Within HSE06 + SOC, the junction between ZnCdS (Zn content 31.25%) and MgS, coherently strained to (001)-oriented ZnSe is found to have a conduction band step from Zn₀.₃₁₂₅Cd₀.₆₈₇₅S to MgS of 1.207 eV, a valence band step from MgS to Zn₀.₃₁₂₅Cd₀.₆₈₇₅S of 0.979 eV, a calculated Eg(Zn₀.₃₁₂₅Cd₀.₆₈₇₅S) of 2.352 eV and a calculated Eg(MgS) of 4.539 eV.
Within r2SCAN+rVV10 with HSE06 band edges, tetragonal Ba₂HfS₄ (001)/cubic PbS (100) is found to have a valence band step from PbS to Ba₂HfS₄ of -0.40 eV.
the PtSn/AlGaN₂ (0001̄) interface was studied in r2SCAN, where its interfacial energy equals 2.24 J/m^2.
tetragonal MoSi₂ (001)/o-Zr₃N₄ (100) was studied in r2SCAN+rVV10 with HSE06 band edges (remark: this method failed a lab check: a barrier's change between two metals on one substrate), where its Ec − EF at the interface equals 0.15 eV and its EF − Ev at the interface equals 1.81 eV.
Within r2SCAN with HSE06 band edges, ZrNi2Ga on 6H-SiC(000-1) (remark: this method failed its lab check) is found to have an Ec − EF at the interface of 0.86 eV and an EF − Ev at the interface of 2.05 eV.
Within r2SCAN+rVV10, a monoclinic Pt₃Si (101̄)/monoclinic Gd₃BiO₃ (100) stack is found to have a minimum distance across the interface d_min of 1.67 Å and an interface dipole potential of 2.38 eV.
Within r2SCAN+rVV10, Pnma Ni2Si(100) on I41/a SrWO4(112) (remark: this method failed a lab check: work of separation) is found to have a W_sep of 1.10 J/m^2.
Within r2SCAN+rVV10, a high-temperature BaSiO₃ (001)/monoclinic Pb₂O₃ (102̄) stack is found to have a W_sep of 0.60 J/m^2, a minimum distance across the interface d_min of 2.35 Å and an interface dipole potential of -0.47 eV.
P63/m Si3N4(0001) on P63/mmc Zr2N2S(0001) was studied in r2SCAN+rVV10, where its W_sep equals 3.69 J/m^2, its minimum distance across the interface d_min equals 1.75 Å and its interface dipole potential equals 0.48 eV.
PbHfO3/Ba0.5Pb0.5SnO3 on Ba0.5Pb0.5SnO3(001) was studied in a dielectric-dependent hybrid + SOC (remark: this method failed a lab check: barrier for electrons), where its conduction band step from PbHfO₃ to Ba₀.₅Pb₀.₅SnO₃ equals -1.393 eV.
a Pt (111)/rock salt-type ScN (001) stack was studied in r2SCAN+rVV10, where its interfacial separation equals 2.26 Å.
the Ni₃Si/Si (111) interface, with interfacial Ag was studied in r2SCAN with HSE06 band edges (remark: this method failed its lab check), where its Ec − EF at the interface equals 0.58 eV and its EF − Ev at the interface equals 0.54 eV.
cubic CdS (111)A/InSe (0001) [P6̄m2] was studied in r2SCAN+rVV10 with HSE06 band edges, where its valence band step from InSe to CdS equals 0.24 eV and its conduction band step from InSe to CdS equals 1.25 eV.
a Ni (111)/anti-CdI2-type Nb₂C (011̄2) stack was studied in r2SCAN+rVV10 (remark: this method failed its lab check), where its W_sep equals 3.86 J/m^2, its adhesion energy Wad (capped at twice the metal's surface energy) equals 3.86 J/m^2 and its contact angle (CA) equals 56 °.
a trigonal Sc₂C (011̄1)/tetragonal BaS₃ (100) stack was studied in r2SCAN+rVV10 (remark: this method failed a lab check: work of separation), where its W_sep equals 2.99 J/m^2.
the YS/AlGaN₂ (0001̄) interface was studied in r2SCAN, where its interfacial energy equals 0.65 J/m^2.